Computed values

initially bare NiSi(010), in the setting Pnma, whose b is the shortest axis, after adsorbing 10.6 O per nm², 1.13 nm² cell | r2SCAN+rVV10 (remark: a rebuilt layer, which a real surface needn't reach; from a provisional projection; the starting surface has a lower form) | ICOHP(O-Si), mean for added O bonded to 2 Si -8.45 eV | average O–Si ICOBI of added O atoms coordinated to 2 Si 0.74